Task: estimate the DLPNO-CCSD(T)/CBS//B3LYP-D4 plus ωB97M-V/SMD solvation result for Si–H oxidation in Si(SiH3)3–H (Si cluster model) by HOCl(aq) (microsolvated by 3 additional waters, 1 mol/L etchant, concerted oxidation) (remark: this method missed its lab check).
Answer: Gibbs energy of the transition state relative to the separated reactants (Si-O forms, H-O forms, Si-H breaks, O-Cl breaks and H transfer, 25 °C) 137.8 kJ/mol

Q: What does ωB97M-V/C-PCM//B3LYP-D4 give for the aqueous cleavage of the Cd-Se bond of Cd(OH)(H2O)2-SeH (a cluster model of CdSe) by acid hydrolysis with H3O⁺ (3 further explicit waters, etchant at 1 mol/L, hydrolysis) (remark: this method missed its lab check; a structure keeps a stray imaginary mode; includes the metal's uptake of water; the metal may hold too few waters)?
A: The Gibbs energy of the transition state relative to the separated reactants (2 Cd-O bonds form and Cd-Se breaks, 25 °C) is -18.4 kJ/mol.

Task: estimate the ωB97M-V/C-PCM//B3LYP-D4 result for SiGe cluster model Ge(SiH3)3-H undergoing Ge-H oxidation by H2SO5 in water (concerted oxidation pathway, 3 extra explicit waters, 1 mol L⁻¹ pre-associated etchant) (remark: this method missed its lab check; probably too high, as this functional overestimates saddles with a long O-O bond).
Answer: Gibbs energy of activation Δ‡G from separate reactants (T = 25 °C, making Ge–O and H–O, breaking Ge–H and O–O, transferring 2 H) 137.4 kJ/mol

Task: estimate the r²SCAN-D4/SMD//B3LYP-D4 result for the NH3-aided aqueous reaction of water with the ZrO2 model cluster Zr(OH)3-OZr(OH)3 that breaks the Zr–O bond (3 additional explicit water molecules, 1 M etchant, hydrolysis) (remark: this method missed its lab check; in ωB97M-V/SMD it lies below a neighboring minimum, so is no barrier from that side; includes the metal's uptake of water; the metal may hold too few waters; forms with a further bridge, which can be much lower, were left out).
Answer: transition-state Gibbs energy with respect to the separated reactants (Zr–O scission, 25 °C) -52.7 kJ/mol

Q: What does PBE0-D3(BJ)/SMD//B3LYP-D4 give for hydrolysis of the Ta–O bond in the Ta2O5 cluster model TaO(OH)2-OTaO(OH)2 by H2O in aqueous solution (hydrolytic cleavage in neat water with 2 additional explicit waters) (remark: this method missed its lab check; in ωB97M-V/SMD it lies below a neighboring minimum, so is no barrier from that side; includes the metal's uptake of water; the metal may hold too few waters; forms with a further bridge, which can be much lower, were left out)?
A: The transition-state Gibbs energy with respect to the separated reactants (Ta–O scission, 25 °C) is -4.4 kJ/mol.